the (101) tetragonal intermetallic TaCu surface [No. 129] (10.4 Å slab) was studied in r²SCAN, where its γ_surf equals 2.49 J/m2.
Mg incorporated on the Ta sublattice (site 2 of 2) in hexagonal strontium tantalum oxide SrTa₄O₁₁ [No. 182] (1 of 8 replaced) was studied in HSE, where its computed largest energy gap near the Fermi level equals 2.537 eV, its computed E_gap (HOMO-LUMO) equals 0.425 eV, its net spin magnetic moment per cell equals 3 μB and its maximum spin magnetic moment on a single atom equals 0.690 μB.